Computed values

1. ordered NiGe0.5Si0.5 (100) surface in P21, No. 4, 13.8 Å thick film: GGA-PBEsol γ_surf 0.76 J m-2
2. AlCoCuTi (110) surface in P4mm, No. 99, 5.9 Å thick film: GGA-PBEsol γ_surf 1.86 J m-2
3. rock-salt MgO (001) surface, 8.4 Å thick film: GGA-PBE (remark: doubtful: it includes the strain energy of another functional's geometry) γ_surf 0.83 J m-2; vs experiment: surface energy 1.2 J/m² ((001) face, extrapolated to 0 K, cleavage or contact angle)
4. CGeSi2 (100) surface in Pmn21, No. 31, 8.6 Å thick film: GGA-PBEsol (remark: doubtful: it includes the strain energy of another functional's geometry) γ_surf 1.25 J m-2
5. IrPt3 in P4/mmm, (110) surface, 5.9 Å film: optB88-vdW (remark: doubtful: it includes the strain energy of another functional's geometry) γ_surf 2.28 J m-2
6. Ge2Si2TaTi (100) surface in C2, No. 5, 6.4 Å thick film: GGA-PBE (remark: doubtful: it includes the strain energy of another functional's geometry) γ_surf 1.70 J m-2
7. zinc-blende CdTe in F-43m, (110) surface, 4.7 Å film: PBEsol+D3(BJ) (remark: doubtful: it includes the strain energy of another functional's geometry) γ_surf 0.44 J m-2
8. orthorhombic InS in Pnnm, (001) surface, 7.9 Å film: r²SCAN+D4 (remark: doubtful: it includes the strain energy of another functional's geometry) γ_surf 0.47 J m-2
9. CrN2Ti (110) surface in P4/mmm, No. 123, 6.2 Å thick film: SevenNet-0 (machine-learned potential) γ_surf 0.91 J m-2
10. Al2Ga2InSb5 (11-20) surface in R3m, No. 160, 4.4 Å thick film: PET-MAD-S 1.6 (machine-learned potential) γ_surf 0.48 J m-2
11. InGa3As2Sb2 in P3m1, (11-20) surface, 8.6 Å film: PET-MAD-S 1.6 (machine-learned potential) γ_surf 0.41 J m-2
12. RuSe2 (100) surface in Pnnm, No. 58, 4.9 Å thick film: GGA-PBE γ_surf 1.55 J m-2
13. NbPS in Immm, (001) surface, 6.0 Å film: GGA-PBEsol γ_surf 1.57 J m-2
14. Cs2Se (001) surface in Pnma, No. 62, 5.3 Å thick film: CHGNet 0.3.0 (machine-learned potential) γ_surf 0.01 J m-2
15. β-N4Si3 (0001) surface in P63/m, No. 176, 4.4 Å thick film: RPBE (remark: doubtful: it includes the strain energy of another functional's geometry) γ_surf 2.75 J m-2; vs experiment: N4Si3 (phase not stated): mean surface energy 1.8 J/m² (clean powder surface)
16. AsGa4PSb2 (010) surface in Cm, No. 8, 10.3 Å thick film: GGA-PBEsol γ_surf 0.59 J m-2